- monoclinic MoW3Si8 (space group C2/m, #12), (010)-plane biaxial strain: -1.5%: PBEsol average DOS within approximately ±0.4 eV of the Fermi level 0.111 states/eV per atom, E(ε) − E(0) 11.87 meV per atom, average in-plane stress (σxx + σyy)/2 (tensile > 0) -9.725 GPa